the nitrogen-vacancy–hydrogen complex near the interface of SiO2-capped polar GaN (1.3 Å inside GaN from interface 1, SiO2/GaN on the (0001) Ga face) was studied in HSE (remark: one site in one model; shallow levels aren't counted; the passivant doesn't stay bonded at the defect; includes a wider rearrangement of the stack; its depth differs with its charge), where its stable charge with the Fermi level at the VBM of GaN equals 4 e and its stable charge with the Fermi level at the CBM of GaN equals 0.00 e. a Ga dangling bond (backed by three N) with added NH2 near the interface of Al2SiO5 on GaN(0001) (0.8 Å into the GaN from interface 1, the Ga face, (0001), of GaN against Al2SiO5) was studied in r²SCAN (remark: one site in one model; shallow levels aren't counted; a lower structure may be missing; the passivant also bonds to other atoms; its depth differs with its charge), where its stable charge with the Fermi level at the VBM of GaN equals 2 e and its stable charge with the Fermi level at the CBM of GaN equals 0.00 e. Within HSE, the nitrogen-vacancy–oxygen complex near the interface of Si3N4-capped polar GaN (1.5 Å into amorphous Si3N4 from interface 1 (Ga face, (0001), of GaN)) (remark: one site in one model; shallow levels aren't counted; the defect moves or rebonds away from this site) is found to have a stable charge with the Fermi level at the VBM of GaN of 1 e and a stable charge with the Fermi level at the CBM of GaN of -1 e.